Simulation summary

compound	space group	functional	result
Na2ZnO2	P21/c, #14	HSE06	κ_lat (a axis, 300 K, HSE06 BTE) 2.64 W/m-K; κ_ph,b (300 K, HSE06 BTE) 3.26 W/m-K; phonon thermal conductivity along c at room temperature from Boltzmann transport calculations with the HSE06 hybrid functional 2.77 W/m-K; Λ at κ_cum/κ_L = 0.5 (HSE06 phonon BTE, 300 K) 16.1 nm; isotopically pure mean κ_L at room temperature (HSE06, BTE) 2.90 W/m-K; relative contribution of four-phonon processes to the scattering of heat-carrying modes at room temperature, from the Boltzmann transport equation with HSE06 11.8 %
YPb2	Cmcm, #63	r2SCAN	second-highest principal plasma energy divided by the highest 0.81; total solar absorptance of a smooth, flat surface 34 %; light transmittance τ_v of a layer of thickness 10 nm under daylight illumination 24.4 %; plasmonic quality factor −ε_1/ε_2 at 555 nm 0.26; R at 555 nm 57 %; reflectance contrast between polarisations at 555 nm 5 points